First-principles data

ωB97M-V/SMD//B3LYP-D4 with no outer waters predicts that the ligand substitution [Pt(C2H7NO)(H2O)2]²⁺ + C2H7NO ⇄ [Pt(C2H7NO)2]²⁺ + 2 H2O in aqueous medium (ligand, in any protonation state: ethanolamine) (remark: this method missed its lab check; the method's mean absolute error on like measurements is 9.3 log units) has a log10 of the binding constant at 25 °C of 16.9 and a standard Gibbs energy of reaction at 25 °C of -96.2 kJ/mol.

ωB97M-V/SMD//B3LYP-D4 with 12 explicit outer waters plus a DLPNO-CCSD(T) correction found without them gives the aqueous reaction of [Ag(C2H8N2)(H2O)2]⁺ with C2H8N2 to form [Ag(C2H8N2)2]⁺ and 2 H2O (ligand, in any protonation state: ethylenediamine) (remark: the same calculation in ωB97M-V/SMD missed its lab check; the method's mean absolute error on like measurements is 2.3 log units; a structure keeps a stray imaginary mode) a log10 of the binding constant at 25 °C of 6.6.

PBE0-D3(BJ)/SMD//B3LYP-D4 with 12 explicit outer waters predicts that the aqueous equilibrium [Cu(NO3)2(H2O)2]⁻ + NO3⁻ ⇌ [Cu(NO3)3(H2O)]²⁻ + H2O (ligand, in any protonation state: nitrate) (remark: the same calculation in ωB97M-V/SMD missed its lab check; the method's mean absolute error on like measurements is 3.3 log units) has a log10 of the binding constant at 25 °C of -0.4.

PBE0-D3(BJ)/SMD//B3LYP-D4 with no outer waters predicts that the aqueous equilibrium [Ga(C3H2O4)2(H2O)2]⁻ + C3H2O4²⁻ ⇌ [Ga(C3H2O4)3]³⁻ + 2 H2O (ligand, in any protonation state: malonate) (remark: the same calculation in ωB97M-V/SMD missed its lab check; the method's mean absolute error on like measurements is 10.0 log units) has a log10 of the binding constant at 25 °C of 12.1.

ωB97M-V/SMD//B3LYP-D4 with no outer waters predicts that the conversion of aqueous [Sc(C2H5NO2)(OH)(H2O)4]²⁺ to [Sc(C2H4NO2)2(H2O)3]⁺ with uptake of one C2H4NO2⁻ and loss of 2 H2O (ligand, in any protonation state: glycinate) (remark: this method missed its lab check; the method's mean absolute error on like measurements is 9.3 log units) has a log10 of the binding constant at 25 °C of 11.7 and a standard Gibbs energy of reaction at 25 °C of -66.9 kJ/mol.

ωB97M-V/SMD//B3LYP-D4 with 12 explicit outer waters gives the aqueous equilibrium [Al(C6H4O2)2(H2O)2]⁻ + C6H4O2²⁻ ⇌ [Al(C6H4O2)3]³⁻ + 2 H2O (ligand, in any protonation state: catecholate) (remark: this method missed its lab check; the method's mean absolute error on like measurements is 2.5 log units) a log10 of the binding constant at 25 °C of 12.7 and a standard Gibbs energy of reaction at 25 °C of -72.2 kJ/mol.

DLPNO-CCSD(T)/CBS//B3LYP-D4 plus ωB97M-V/SMD solvation with no outer waters predicts that the aqueous equilibrium [Rh(H2O)6]³⁺ + NH3 ⇌ [Rh(NH3)(H2O)5]³⁺ + H2O (remark: the same calculation in ωB97M-V/SMD missed its lab check; the method's mean absolute error on like measurements is 9.5 log units) has a log10 of the binding constant at 25 °C of 15.4.

ωB97M-V/C-PCM//B3LYP-D4 with no outer waters predicts that SO4²⁻ binding to [Ir(H2O)6]³⁺ in water to give [Ir(SO4)(H2O)5]⁺ with release of H2O (ligand, in any protonation state: sulfate) (remark: the same calculation in ωB97M-V/SMD missed its lab check) has a log10 of the binding constant at 25 °C of 31.6.